DFT results

| Formula | Symmetry | Method | Remark | Average electron effective mass [m_e] |
|---|---|---|---|---|
| GaInZnTeS3 | P1 | DFT (PBEsol) | - | 0.16 |
| ordered Si0.5Ge0.5N | Pmn21 | DFT-LDA | - | 0.43 |
| ordered AlSi0.25Ge0.75P | Cm | AK13 | doubtful | 0.37 |
| ordered GaSe1.75S0.25 | P1 | DFT (PBEsol) | - | 0.18 |
| ordered Ga0.2Al0.8P0.8As0.2 | R3m | PBEsol+D3(BJ) | - | 0.33 |
| Sc3LaO6 | R3 | SG4 | doubtful | 3.45 |
| ordered Cs0.5K0.5HCl2 | I422 | DFT (PBEsol) | - | 0.43 |
| Lu2PbO4 | Cmcm | r2SCAN meta-GGA | - | 0.45 |
| ordered Mg0.25Cd0.5Zn0.25Te | Pmm2 | r2SCAN meta-GGA | - | 0.13 |
| ScInRb2S4 | P-3m1 | DFT (PBEsol) | - | 0.88 |
| MoW3SO7 | Pm | rVV10 | - | 0.59 |
| tribarium tungstate | R-3 | DFT (PBEsol) | - | 0.99 |
| In2GaAl3Sb6 | P31m | r2SCAN meta-GGA | - | 0.08 |
| Sr2RaSe3 | P-3m1 | r²SCAN+D3(BJ)-ATM | - | 0.41 |
| AgAl2O3Br | Cm | r2SCAN meta-GGA | - | 0.35 |
| PdSr2O4 | Cmmm | HSE06 hybrid DFT | - | 1.58 |
| PtPbO4 | I41md | r2SCAN meta-GGA | doubtful | 0.34 |
| Sn6SiO8 | F-43m | r²SCAN+rVV10 | - | 0.46 |
| ordered CsNa0.5Li0.5Te0.5Se0.5 | I212121 | optB88-vdW | - | 0.24 |
| Ga3In2P3O3 | Pmm2 | SCAN+rVV10 | - | 0.18 |
| Cs2MgPbSe2S2 | C2 | DFT (PBEsol) | doubtful | 0.41 |
| ordered In0.4Al0.6P0.2As0.8 | I-4m2 | r²SCAN+D3(BJ)-ATM | - | 0.12 |
| Na2Tl2Se5S | Cm | TASK | - | 1.04 |
| SnCr2CoO6 | R3 | TASK | - | 1.67 |